Calculated properties

Calculations on an isolated Al atom adsorbed at the B-type ledge of Pt(111) (triangular microfacet geometry) with r2SCAN+rVV10 (remark: this method missed its lab check on metal adatoms; the slab's magnetism may be an artefact) yield an adsorption energy at the step foot, relative to the free atom (negative = bound) of -6.043 eV.
Calculations on a single Pt adatom at a B step (with a triangular microfacet) of Ag(111) with r2SCAN+rVV10 (remark: this method missed its lab check on metal adatoms; the adatom is metastable, as it's lower once it enters or rearranges the surface) yield an adsorption energy at the step foot, relative to the free atom (negative = bound) of -5.116 eV.
Calculations on a single Zr adatom at an A step (with a square microfacet) of Ir(111) with r2SCAN+rVV10 (remark: this method missed its lab check on metal adatoms) yield an adsorption energy at the step foot, relative to the free atom (negative = bound) of -9.275 eV.
With r2SCAN+rVV10, we obtain for a single Zn adatom at an A step (with a square microfacet) of Hf(0001) (remark: this method missed its lab check on metal adatoms; the program warned about an electronic state; the slab's magnetism may be an artefact) an adsorption energy at the step foot, relative to the free atom (negative = bound) of -2.446 eV.